DFT results

Formula & Space group & System & Theory & Remark & Result \\
\hline
the reaction Ni(EtCp)* → Ni(cyclo[C(CHCH3)CHCHCHCH])* + H* on Si-terminated NiSi2(111) & - & - & harmonic transition-state theory on rev-vdW-DF2 & this method missed its lab check on barriers; a bond is so stretched that an adsorbate may be little more than its pieces & log10 k$_{b}$ (s⁻¹ per site, unit coverages) at 300 °C 5.1 \\
amorphous InGaZnO$_{4}$ with a low mass density of 4.75 g cm⁻³ & - & Ga atom (bonded to 4 O; 3.96 Å from the defect) at an O vacancy (charge 0; the missing O was bonded to 2 In and 1 Ga; nearest metals Ga at 1.4 Å, In at 1.7 Å, In at 2.3 Å, Ga at 3.3 Å and Zn at 3.8 Å) & HSE06 on r²SCAN geometries & such values missed their lab check; a learned potential made the glass & C_Q(⁷¹Ga) 13.0 MHz \\
gaseous BiF2 & - & name: bismuth difluoride & binary-encounter-Bethe (BEB) theory on Hartree-Fock orbitals with an ωB97M-V threshold & not checked against measurements & total electron ionization cross section at 10 eV 0.146 Å²; total electron ionization cross section at 12 eV 0.393 Å²; total electron ionization cross section at 15 eV 0.738 Å²; total electron ionization cross section at 20 eV 1.70 Å²; total electron ionization cross section at 30 eV 3.44 Å²; total electron ionization cross section at 50 eV 5.03 Å² \\
reaction TaCl5(g) + 9/2 SiH3N(CH3)2(g) → TaSi2(s) + 9/2 CH3NCH2(g) + 5/2 SiCl2(g) + 9 H2(g) & - & - & RPBE//rev-vdW-DF2 & this method missed its lab check, putting depositions too far uphill & electronic energy of reaction 7.53 eV; free energy of reaction, ΔG$_{r}$, at 200 °C and a partial pressure of 1 bar for each gas -0.06 eV; free energy of reaction, ΔG$_{r}$, at 300 °C and a partial pressure of 1 bar for each gas -1.40 eV; free energy of reaction, ΔG$_{r}$, at 400 °C and a partial pressure of 1 bar for each gas -2.75 eV \\
amorphous InGaZnO$_{4}$ with one added Pb atom & - & net charge +2, mean of per-cell minimum-energy sites & r2SCAN & this method missed its lab check; a learned potential made the glass & shortest Pb–X distance (X = any atom) 2.24 Å \\
1T-SnS$_{2}$ (monolayer, free-standing), defect: V_S & - & - & rev-vdW-DF2 & such values missed their lab check & ε(2+/+) − E$_{v}$ 0.34 eV; E$_{c}$ − ε(2+/+) 1.15 eV; vacuum-referenced (+2/+1) charge transition level -6.61 eV; ε(+/0) − E$_{v}$ 0.66 eV; donor ionization energy (+/0) 0.82 eV; vacuum-referenced (+1/0) charge transition level -6.28 eV \\
free-standing Hf$_{0.5}$Zr$_{0.5}$O$_{2}$ slab (parent phase: antipolar orthorhombic Pbca, orientation: (100), cation layers: 6) & - & (hkl) in the 10.0 × 5.2 × 5.1 Å cell setting, Hf/Zr ordered in alternate planes, 1×2 in-plane supercell, no adsorbates & r²SCAN+rVV10 & not checked against measurements & surface energy σ (mean of both faces) 2.2 J m-2; ΔE vs. bulk monoclinic (P21/c) 638.0 meV per cation; parent-crystal ΔE vs. bulk monoclinic (P21/c) 21.6 meV per cation; abs(E$_{vac}$(top face) − E$_{vac}$(bottom face)) 0.00 eV \\
Ga1 N1 & - & V$_\text{Ga}$-B$_\text{Ga}$, M$_{tot}$ = 2 μ_B at q = +1, M$_{tot}$ = 3 μ_B at q = 0 & HSE06 & the same atoms are lower as another defect; may be a broken-symmetry spin state; the spin is unsure; such energies were too low in their lab check & vertical emission energy for radiative electron capture at charge state +1 2.06 eV; vertical optical transition energy for electron ionization at q = 0 2.98 eV; vertical photoluminescence energy for hole capture at charge 0 0.24 eV; vertical valence-band-to-defect transition energy, initial charge +1 1.15 eV \\
non-crystalline In-Ga oxide of metal composition In:Ga = 2:1 & - & O atom (bonded to 2 In and 1 Ga at 1.86 to 2.14 Å) (the lower in coupling of 2 such), quenched structure 2, no defects & r2SCAN & such values missed their lab check; a learned potential made the glass & ¹⁷O quadrupolar coupling constant C_Q 3.03 MHz; EFG asymmetry parameter η 0.53 \\
orthorhombic Hf1 Si2 & Cmcm, No. 63 & V$_\text{Hf}$ center & r2SCAN & not checked against measurements; a lower path may exist & activation volume of migration along the c axis 18.1 Å3; Vineyard attempt frequency along c 33 THz; magnitude of the imaginary frequency at the saddle point along c 1.3 THz \\
bare Ru(0001) & - & reaction Hf(NO3)4 → Hf(NO3)4* (between the inhibitors) at a full inhibitor layer of (dimethylamino)trimethylsilane (bound by SiMe3(NMe2) → SiC5H14N* + ½ H2; 1.9 per nm²), 1.57 nm² cell, gas at 10 Pa & transition-state theory on optB88-vdW//r²SCAN+rVV10 & not checked against measurements; from a constrained structure, not a true saddle; other bonds change too; the adsorbed precursor is ionized, so this holds only at about one per cell; the inhibitors move aside, over an unknown barrier; the top may be a constrained point on the way into the layer; with estimated vibrations & log10(net TOF / s⁻¹) at 150 °C, without competing reactions 4.1; log10(net TOF / s⁻¹) at 250 °C, without competing reactions 4.0; log10(net TOF / s⁻¹) at 350 °C, without competing reactions 4.0 \\
gaseous Ga(SH) & - & name: (sulfanyl)gallium & ωB97M-V//ωB97X-D3(BJ) & - & S 3p character of the vertically ionized orbital 50 %; Ga 4s character of the vertically ionized orbital 30 %; Ga 4p character of the vertically ionized orbital 15 %; fraction of the vertically ionized orbital outside the occupied free-atom shells 4 %; RMS radius of the orbital vacated by vertical ionization 2.0 Å \\
Mo-substitutional Fe in freestanding ML 2H-MoSe$_{2}$ & - & - & HSE06 & r2SCAN+rVV10 and HSE06 give different structures; such sites, shapes and spins missed their lab check & minimum Fe–Se distance for defect charge 0 2.45 Å; net atomic charge of Fe from Bader analysis, charge state 0 0.92 e \\
gas-phase dissociation SiMe3(CF3) → SiMe2(CF3) + CH3 & - & - & r²SCAN-D4//ωB97X-D3(BJ) & not checked against measurements & BDE(0 K) 3.69 eV \\
4H-SiC(0001) surface with one OH group bonded to each topmost Si & - & MoF6 adsorbed, surface cell area 0.98 nm² & HSE06-D3(BJ)//r²SCAN+rVV10 & not checked against measurements; an electron probably moves on adsorption; its electronic state is in doubt; on the hexagonally stacked one of this polytype's two terraces & adsorption energy of the intact molecule, negative when bound -0.27 eV \\
one In atom on free-standing graphene with a divacancy rebuilt as three pentagons and three heptagons & - & - & HSE06+rVV10 on r²SCAN+rVV10 geometries & not checked against measurements & barrier to cross the sheet from its landing position 7.33 eV \\